Ba2ZrSnO6 in Fm-3m, no. 225
functional: derived from the RPA on the volume (on PBEsol's orbitals)
density (RPA): 6.71 g/cm³

La2CdO4 in C2/m, no. 12
functional: derived from the RPA on the volume (on PBEsol's orbitals)
density (RPA): 6.13 g/cm³

A-type lanthanum oxide
functional: derived from the RPA on the volume (on PBEsol's orbitals)
density (RPA): 6.59 g/cm³
lab value: density 6.51 g/cm³ (approximate)

Ba2ZrGeO6 in Fm-3m, no. 225
functional: derived from the RPA on the volume (on PBEsol's orbitals)
density (RPA): 6.73 g/cm³